- ScAlCO (P63mc): r²SCAN formation energy -1.94 eV/atom
- CoNi2(001) surface (Immm): r²SCAN surface energy 2.56 J/m2
- K2SnSe3 (Cmce): r2SCAN+rVV10 formation energy -1.05 eV/atom
- GaRuO4 (P21/c): r²SCAN calculated least direct gap 0.50 eV
- SbAsSe3 (Pnma), neutral Se vacancy defect (v_Se): r2SCAN+rVV10 change of the net moment by a vacancy 0.00 μB
- Ta2B(211) surface (I4/mcm): r²SCAN work function 4.49 eV
- W2Ni3Si(11-20) surface (P63/mmc): the study of adsorption in HSE06 (starting from r2SCAN's structures) adsorption energy of O by HSE06 -1.449 eV
- Cu3Ir3S8 (R-3m): r²SCAN shear modulus 38 GPa, Young's modulus 103 GPa
- Zr2PtAl3 (P63/mmc): r²SCAN formation energy -0.89 eV/atom
- Ti3Pd (Pm-3n): r²SCAN (remark: the magnetic order is undecided) net magnetic moment 0.13 μB/atom
- Cr11Si24S (F222): r2SCANh net magnetic moment 0.00 μB/atom
- AuInTe2(100) surface (I-42d): r2SCAN+rVV10 (remark: perhaps lowered by a distortion) surface energy 0.31 J/m2
- InSbSe (Pnma): r2SCAN+rVV10, at 300 K density-of-states mass of the electrons 0.27 mₑ, density-of-states mass of the holes 0.94 mₑ
- LuGa(BO3)2 (R-3): r2SCAN+rVV10 formation energy -2.88 eV/atom
- Ba2MnTiO6 (R-3m): r2SCAN+U net magnetic moment 0.00 μB/atom
- CuTeSeCl (P21/c): r2SCAN+rVV10 density 5.07 g/cm³, energy above competing phases -23 meV/atom, cohesive energy 3.04 eV/atom
- Bi7Ta3O18 (P1): r²SCAN net magnetic moment 0.00 μB/atom
- MgCd2Te3 (Cc): derived from HSE06, and from the study of doping limits (r2SCAN+rVV10, against HSE06's band edges) span between the two doping limits 2.09 eV
- Cu3Au-type MnNi3: r2SCAN+rVV10 largest atomic moment 3.51 μB, magnetisation 1.46 T, size of the spin polarisation at Fermi level 29 %, lead of parallel spins over the best other order 93 meV per magnetic atom; vs lab value: ordered moment 3.18 μB (for Mn, ordered alloy, average Mn moment), saturation magnetisation 1.11 T (Cu3Au type, ordered, annealed near 400 C, low temperature, approximate)
- A15 Nb3Si (Pm-3n), dilute Ni solute: r²SCAN heat of solution of Ni -0.46 eV, heat of solution of Ni at saturation 0.25 eV, change of volume by one atom of Ni -0.5 Å³
- antifluorite Mg2Ge (Fm-3m): B3LYP net magnetic moment 0.00 μB/atom
- LiPd7 (Fm-3m): r²SCAN (remark: the magnetic order is undecided) net magnetic moment 0.20 μB/atom
- cubic MoC(100) surface (Fm-3m): r²SCAN surface energy 0.95 J/m2
- ZnAu2SnTe3S (Cc): r2SCAN+rVV10 bulk modulus 31 GPa
- BaMn2Fe4O11(0001) surface (P63/mmc): r2SCAN+U (remark: may be polar) surface energy 1.06 J/m2
- CaMg17Zn18Se18S18 (P3m1): r2SCANh calculated band gap 3.17 eV
- Hf2Ni3Si4 (Cmce): r²SCAN volume 13.3 Å³/atom
- HgZnO2 (R-3m): r2SCANh calculated least direct gap 2.07 eV, density 9.25 g/cm³, energy above competing phases 67 meV/atom
- HeCu16 (Im-3m), NSP calculation: r²SCAN volume 11.4 Å³/atom
- MgPd5Si (P4/mmm): r²SCAN density 9.09 g/cm³, energy above competing phases -1 meV/atom, cohesive energy 4.44 eV/atom, states at Fermi level 0.31 per eV per atom
- TaGa2 (Cmmm): r²SCAN density 11.12 g/cm³, energy above competing phases 89 meV/atom, cohesive energy 4.71 eV/atom, states at Fermi level 0.32 per eV per atom
- Sr3Cu4Ag4 (Immm): r²SCAN bulk modulus 54 GPa